Simulation summary

We ran HSE06 on r2SCAN geometries on Se-doped InN (P63mc, 2.78% of N sites substituted, 8.9×10²⁰ cm⁻³) (periodically doped with neutral impurities, r2SCAN cell parameters from before doping, excluding SOC) (remark: this method missed its lab check) and found that its theoretical bandgap shift upon doping, measured between the host-like band edges is -0.044 eV.
We ran r²SCAN on polar orthorhombic (Pca21) Hf0.5Zr0.5O2 with La on 6.25% of the cation sites and H on 3.12% of the anion sites (zero external stress, one special quasi-random Hf15Zr15La2O62H2 cell, domain-wall-free switching with interchange of the spacer and polar layers) (remark: not checked against measurements) and found that its end-point energy difference of the switching path (final minus initial) at fixed dopant arrangement is 33.4 meV per formula unit and its Psp (half the switching charge along c) is 47.9 μC/cm².
We ran rev-vdW-DF2 on CH3NHCH2CH2N(CH3)CH3 adsorbed on the Al-terminated NiAl(100) surface and found that its ΔZPE of adsorption is 0.1 eV, its q_Bader(ads) is -0.36 e, its ΔΦ_ads at an area of 1.0 nm² per adsorbate is -1.60 eV and its harmonic ν_max of the adsorbate is 3087 cm-1.
We ran LDA on rescaled PBEsol geometries on platinum(221) surface (space group Fm-3m, cubic) (stepped surface with (111) terraces, unreconstructed) (remark: not checked against measurements) and found that its γ_surf is 2.2 J/m2. When Pt (Fm-3m) is measured, the mean surface energy is 2.28 J/m² (solid at melting point).
When an O atom (neighbours In at 2.21 Å (which has 5 O), In at 2.29 Å (5 O), In at 2.31 Å (5 O), In at 2.39 Å (5 O); 1.84 Å from the defect) at an O vacancy (charge +2; the missing O was bonded to 4 In and 1 Zn; nearest metals In at 2.3 Å, In at 2.3 Å, Zn at 2.4 Å, In at 2.4 Å and In at 2.5 Å) in amorphous In-Zn oxide (In:Zn = 2:1) is calculated with r²SCAN (remark: such values missed their lab check; a learned potential made the glass), the ¹⁷O quadrupolar coupling constant C_Q is -1.69 MHz and the quadrupole asymmetry parameter η is 0.74.
We ran GGA-PBEsol on Ti diffusion along the Σ5 (001) twist GB in fcc Al (remark: the same calculation in r2SCAN missed its lab check) and found that its migration energy of the Ti–vacancy pair on Al sites along [-130] is 1.20 eV, its migration energy of the Ti interstitial or interstitialcy along [310] is 0.95 eV and its migration energy of the Ti interstitial or interstitialcy along [-130] is 0.97 eV.
We ran HSE on Fe incorporated on the Y sublattice (Fe_Y) in YAG garnet (using elemental reference phases for the atomic chemical potentials) (remark: a hybrid suits this metal reservoir poorly; not checked against measurements) and found that its ΔHf (EF = E_VBM + Eg/2) is 6.52 eV, its energetically most favorable charge state, Fermi level halfway between VBM and CBM is -1 e, its defect formation energy at the valence band maximum (q = +2) is 5.61 eV, its defect formation energy at the valence band maximum (q = +1) is 5.96 eV, its defect formation energy at the valence band maximum (q = 0) is 6.57 eV and its defect formation energy at the valence band maximum (q = -1) is 9.66 eV.
When an O atom (neighbours Ga at 1.92 Å (which has 5 O), Zn at 1.93 Å (4 O), Zn at 1.95 Å (4 O), Zn at 2.39 Å (5 O)) in amorphous Ga-Zn-O with Ga:Zn = 1:2 (quenched structure 1, no defects, broadening of 1 eV, energy axis shifted so the ZnO peak matches experiment) is calculated with r2SCAN with half a core hole (remark: not checked against measurements; a learned potential made the glass), the cross section at the 1st of 3 maxima in the O K-edge NEXAFS spectrum is 1.17 Mb, the O K-edge absorption cross section at the 2nd of 3 peaks is 0.64 Mb and the absolute height of the 3rd of 3 oxygen K-edge absorption peaks is 0.51 Mb.